{"formula": "NaNiIO6", "sg": "P312", "case": "at 300 K", "xc": "r2SCAN", "median heat-carrier speed in the most thermally conductive direction [km s⁻¹]": 3.1, "median τ of heat-carrying phonons along the κ_max direction [ps]": 12}
{"formula": "monoclinic SSiTe", "sg": "P21/c", "case": "at 300 kelvin", "xc": "r2SCAN+rVV10", "κ-weighted median phonon group velocity for transport along the least conductive direction [km s⁻¹]": 1.2, "median lifetime of heat-carrying phonons along the direction of lowest thermal conductivity [ps]": 17}
{"formula": "monoclinic As3Ge2Sn", "sg": "C2/m", "case": "at 600 kelvin", "xc": "r2SCAN+rVV10", "κ-weighted median phonon group velocity for transport along the least conductive direction [km s⁻¹]": 0.96, "median lifetime of heat-carrying phonons along the direction of lowest thermal conductivity [ps]": 32}
{"formula": "trigonal Mg2O4Si", "sg": "P-3m1", "case": "at 600 kelvin", "xc": "r2SCAN", "median heat-carrier speed in the most thermally conductive direction [km s⁻¹]": 4.0, "median τ of heat-carrying phonons along the κ_max direction [ps]": 1.5}